Simulation summary

We ran r2SCAN+rVV10 on acetone adsorbed on bare Rh(111) (coverage 1.01 × 10¹⁴ cm⁻², molecular state) and found that its net Bader charge of the adsorbate is -0.43 e and its Δφ upon adsorption is -0.57 eV. We ran rev-vdW-DF2 on CH2C(C)C(CHC)CHCHCC adsorbed on Ru(10-11) and found that its net Bader charge of the adsorbate is -1.89 e, its ΔWF on adsorption, 1.59 nm² per adsorbate is -0.61 eV and its highest-frequency harmonic mode of the adsorbate is 3105 cm⁻¹. We ran rev-vdW-DF2 on MoCp adsorbed on Mo(110) and found that its net Bader charge of the adsorbate is -1.11 e, its ΔWF on adsorption, 1.12 nm² per adsorbate is -0.85 eV and its highest-frequency harmonic mode of the adsorbate is 3044 cm⁻¹. When CH3C(N)NC(CH2)CH2* on Cu(111) is calculated with rev-vdW-DF2, the net Bader charge of the adsorbate is -0.95 e, the ΔWF on adsorption, 0.9 nm² per adsorbate is -0.47 eV and the highest-frequency harmonic mode of the adsorbate is 3078 cm⁻¹. When Al(hfac) adsorbed on Ir(111) (hfac: hexafluoroacetylacetonate) is calculated with rev-vdW-DF2, the net Bader charge of the adsorbate is 0.61 e, the ΔWF on adsorption, 1.61 nm² per adsorbate is -0.12 eV and the highest-frequency harmonic mode of the adsorbate is 3043 cm⁻¹. We ran rev-vdW-DF2 on SiH2N(CH3)2 on Si-terminated CoSi2(111) and found that its net Bader charge of the adsorbate is -0.13 e, its ΔWF on adsorption, 1.12 nm² per adsorbate is -0.88 eV and its highest-frequency harmonic mode of the adsorbate is 3045 cm⁻¹. When Ti(CH3)Cp2 adsorbed on Al-terminated Al3Ti(110) is calculated with rev-vdW-DF2, the net Bader charge of the adsorbate is -0.31 e, the ΔWF on adsorption, 1.87 nm² per adsorbate is -0.77 eV and the highest-frequency harmonic mode of the adsorbate is 3158 cm⁻¹. We ran rev-vdW-DF2 on SiOH adsorbed on Si-terminated Mo5Si3(110) and found that its net Bader charge of the adsorbate is 0.03 e, its ΔWF on adsorption, 1.01 nm² per adsorbate is -0.34 eV and its highest-frequency harmonic mode of the adsorbate is 3692 cm⁻¹. When the TiBr/TiSi(210) adsorption system (Si-terminated surface, crystal axes chosen so that b < c < a) is calculated with rev-vdW-DF2, the net Bader charge of the adsorbate is 0.32 e, the ΔWF on adsorption, 0.97 nm² per adsorbate is -0.20 eV and the highest-frequency harmonic mode of the adsorbate is 281 cm⁻¹. When the HfBr4/α-MoO3(010) adsorption system, bare surface (coverage 0.77 × 10¹⁴ cm⁻², molecular state) is calculated with r2SCAN+rVV10, the net Bader charge of the adsorbate is 0.12 e and the change in vacuum level on adsorption is 0.45 eV. When OH on Si-terminated NbSi2(10-12) is calculated with rev-vdW-DF2, the net Bader charge of the adsorbate is -0.79 e, the ΔWF on adsorption, 1.53 nm² per adsorbate is -0.22 eV and the highest-frequency harmonic mode of the adsorbate is 3602 cm⁻¹. We ran r2SCAN+rVV10 on adsorbed HNO3 on alpha-cristobalite SiO2(101), 4.9 single SiOH/nm² (coverage 0.61 × 10¹⁴ cm⁻², molecular state) and found that its net Bader charge of the adsorbate is -0.03 e and its change in vacuum level on adsorption is 0.07 eV. When acetone adsorbed on bare C54-TiSi2(001) (coverage 0.64 per nm², intact) is calculated with r2SCAN+rVV10 (remark: the thin slab distorts; the surface is metastable, as it has a lower form), the net Bader charge of the adsorbate is -1.51 e and the Δφ upon adsorption is -0.22 eV. We ran r2SCAN+rVV10 on HfCp2Cl2 adsorbed on β-Si3N4(0001) with 6.0 F and 6.0 NH per nm² (coverage 0.67 × 10¹⁴ cm⁻², molecular state) and found that its net Bader charge of the adsorbate is 0.05 e and its change in vacuum level on adsorption is -0.27 eV. When acetic acid adsorbed on bare NiSi(010), in the setting Pnma, whose b is the shortest axis (coverage 0.89 × 10¹⁴ cm⁻², molecular state) is calculated with r2SCAN+rVV10 (remark: the thin slab distorts; the surface is metastable, as it has a lower form; at best metastable, as a reacted form is lower in r2SCAN+rVV10), the net Bader charge of the adsorbate is -1.43 e and the Δφ upon adsorption is -0.31 eV. When TiI4 adsorbed on bare NiAl(110) (coverage 1.08 per nm², intact) is calculated with r2SCAN+rVV10 (remark: at best metastable, as a reacted form is lower in r2SCAN+rVV10), the net Bader charge of the adsorbate is -0.63 e and the Δφ upon adsorption is -0.34 eV.